Simulation summary

- NbS₄ (space group C2/c), (1 1 1̄) face, terminated by 3 S over S: r2SCAN+rVV10 surface energy per unit area 0.15 J m⁻²
- Ba₂RuF₈ (space group C2/m), (2 0 1̄) face, terminated by F over F and Ba: DFT-r2SCAN surface energy per unit area 0.31 J m⁻²
- Ba₇TeSe₅ (space group Cmcm), (0 1 0) face, terminated by Te over 2 Se and 2 Ba: r2SCAN+rVV10 surface energy per unit area 0.84 J m⁻²
- Hf₄Al₁₁Si (space group Pmmm), (1 1 4) face, terminated by Hf₄Al₁₁Si over Hf₄Al₁₁Si: DFT-r2SCAN surface energy per unit area 1.34 J m⁻²
- Ag2PdF4 (space group I4/mmm), (301) surface, ending in AgF2 over Pd: DFT-r2SCAN surface energy per unit area 0.35 J m⁻²
- fcc elemental iron (space group Fm3̄m), (1 1 0) face, terminated by Fe over Fe: DFT-r2SCAN surface energy per unit area 2.38 J m⁻² [experiment: Fe (γ, Fm-3m): mean surface energy 2.15 J/m² (high temperature, near melting point)]
- ScGe₃ (space group Cmcm), (1 3 1) face, terminated by 2 Ge over Ge: DFT-r2SCAN surface energy per unit area 0.96 J m⁻²
- cubic zirconium oxide sulfide, (2 1 0) face, terminated by O over O and S: DFT-r2SCAN surface energy per unit area 1.09 J m⁻²
- Y₁₁In₆Ge₄ (space group I4/mmm), (1 1 0) face, terminated by a half layer of Ge over 2 In: DFT-r2SCAN surface energy per unit area 1.23 J m⁻²
- K3HSe2O8 (space group C2/c), (20-1) surface, ending in half a plane of H over O: DFT-r2SCAN surface energy per unit area 0.22 J m⁻²
- calcium carbodiimide (space group R3̄m), (101̄4) face, terminated by N over CaC: DFT-r2SCAN surface energy per unit area 1.12 J m⁻²
- Ca2MgSb2 (space group Cmc21), (100) surface, ending in Ca2MgSb2 over Ca2MgSb2: r2SCAN+rVV10 surface energy per unit area 0.99 J m⁻²
- Ca6FeN5 (space group P63/mcm), (10-12) surface, ending in Ca over N, Ca, N, Ca and N: DFT-r2SCAN surface energy per unit area 0.85 J m⁻²
- Ba₂CrO₄ (space group Pnma), (0 0 1) face, terminated by Ba over 2 O: r2SCAN+U surface energy per unit area 0.60 J m⁻²
- HfPd (space group Pm-3m), (111) surface, ending in half a plane of Hf over Pd: DFT-r2SCAN surface energy per unit area 1.81 J m⁻²
- ordered TiGe₀.₇₅Si₀.₂₅ (space group P2₁/m), (1 0 0) face, terminated by Ti₂GeSi over 2 Ge: DFT-r2SCAN surface energy per unit area 1.48 J m⁻²
- K₂AuSb (space group Cmcm), (3 1 0) face, terminated by Sb over 2 K: r2SCAN+rVV10 surface energy per unit area 0.49 J m⁻²
- Zr₃O (space group P6₃22), (101̄0) face, terminated by Zr₂O over 2 Zr: DFT-r2SCAN surface energy per unit area 1.99 J m⁻²
- SnMoO₂ (space group C2/m), (1 1 1̄) face, terminated by O over SnMo: r2SCAN+rVV10 surface energy per unit area 0.47 J m⁻²
- Cs₃HgCl₅ (space group Pnma), (0 1 1) face, terminated by Cl over Cl and Cs: r2SCAN+rVV10 surface energy per unit area 0.27 J m⁻²
- SrGeTeO6 (space group P312), (11-20) surface, ending in 2 O over O: DFT-r2SCAN surface energy per unit area 1.26 J m⁻²
- Sr5Si2N6 (space group C2/c), (11-1) surface, ending in Sr over N: DFT-r2SCAN surface energy per unit area 0.91 J m⁻²
- Ca₃Au (space group Pnma), (0 0 1) face, terminated by 2 Ca over Ca: DFT-r2SCAN surface energy per unit area 0.69 J m⁻²
- Pd₅HgSe (space group P4/mmm), (1 0 1) face, terminated by a half layer of Pd over Pd and Pd: DFT-r2SCAN surface energy per unit area 1.13 J m⁻²